| formula | space group | case | functional | remark | result |
|---|---|---|---|---|---|
| amorphous SiO2 slab bearing 4.1 OH per square nanometer of surface | - | gain peak (mostly the O-C stretch of CH3 bonded to O; the lower in wavenumber of 2 such) in the infrared difference spectrum (after less before, reacting groups only, field normal to the surface, 20 cm-1 line width) of the step O-H* + O-Hf(OMe)3* → (O)2Hf(OMe)2* + MeOH (earlier: Hf(OMe)4 monomer binds at O-H and loses OMe as MeOH), 1.5 nm² cell | r²SCAN+rVV10 | such values missed their lab check in r2SCAN+rVV10; one small patch, and a learned potential made the glass; the product may have lower forms | harmonic wavenumber 1095 cm-1 |
| gaseous Fe(chd)(CO)3⁺ | - | doublet, cation of: tricarbonyl(1,3-cyclohexadiene)iron | ωB97X-D3(BJ) | - | Hirshfeld charge on the Fe atom 0.09 e; Hirshfeld charge on the 1,3-cyclohexadiene ligand 0.50 e; least positive Hirshfeld charge on one carbonyl ligand 0.12 e; most positive Hirshfeld charge on one carbonyl ligand 0.15 e; Hirshfeld spin population on the Fe atom 0.83; Hirshfeld spin population on the 1,3-cyclohexadiene ligand 0.11 |
| MgO | Fm-3m | Ag on Mg's site, net spin 1 μB at charge +2 and 2 μB at charge +1 | DD-r²SCAN | - | mass-weighted displacement ΔQ between the charge states (+2/+1) 1.36 amu^½ Å; largest displacement of an atom between the charge states (+2/+1) 0.14 Å |
| w-AlN | - | substitutional titanium on the aluminum site, charge 0, spin 1/2, about Cs symmetry, nucleus: Al with 4 N at 1.86 to 1.90 Å, 3.17 Å from the atom with the most spin, mean of 2 alike | DD-PBE0 on HSE06 geometries | - | quadrupole coupling eQVzz/h of ²⁷Al 2.02 MHz; net spin on the atom (in its Voronoi cell) 0.005 electrons |